{"formula": "gaseous Nb(tBu)Cl4", "case": "name: (tert-butyl)tetrachloroniobium", "xc": "ωB97X-D3(BJ)", "Nb-C distance (center to ligand) [Å]": 2.138, "shortest Nb-Cl distance (center to ligand) [Å]": 2.268, "longest Nb-Cl distance (center to ligand) [Å]": 2.311, "smallest C-Nb-Cl angle [degrees]": 93, "largest C-Nb-Cl angle [degrees]": 118, "smallest Cl-Nb-Cl angle [degrees]": 87}
{"formula": "transition structure for gas-phase ligand exchange, Nb(CH3)3Cl2 + SiH3N(CH3)2 → Nb(N(CH3)2)(CH3)2Cl2 + SiH3CH3", "case": "singlet path", "xc": "ωB97X-D3(BJ)", "Nb-C distance (breaking bond) [Å]": 2.43, "Nb-C Mayer bond order (breaking bond)": 0.55, "Si-N distance (breaking bond) [Å]": 1.87, "Si-N Mayer bond order (breaking bond)": 0.72, "Nb-N distance (forming bond) [Å]": 2.22, "Nb-N Mayer bond order (forming bond)": 0.50}